crystal, symmetry, system, theory, V/N [Å³/atom]
intermetallic Ta₂W₃Ru₄, "P-3m1, no. 164", -, BEEF-vdW, 15.9
intermetallic WMo₅, "Cmmm, no. 65", -, EAM (force field), 15.7
ScIrAg6, Fm-3m, -, r2SCAN+SOC, 17.1
Ba₄P₂O, "Cmce, no. 64", -0.5% biaxial strain in the (001) plane, HSE06, 31.5
intermetallic TaVAl, "Imma, no. 74", -, GGA-PBEsol, 15.1
scandium titanium oxide Sc₄TiO₈, "C2/m, no. 12", -, MACE-MPA-0 (machine-learned potential), 12.6
intermetallic SrAlSn, "P-6m2, no. 187", -, GGA-PBEsol, 28.2
intermetallic W₂IrRh, "I4/mmm, no. 139", -, r²SCAN, 14.8
titanium manganese rhodium silicide TiMnRhSi, "F-43m, no. 216", -, r²SCAN, 12.5
intermetallic Ta₂AuMg, "P4/mmm, no. 123", -, GGA-PBEsol, 17.8
NaNCO, Cmcm, -, r2SCAN+D3(BJ), 13.8
intermetallic ZrPd₂, "Fddd, no. 70", -, r²SCAN, 17.0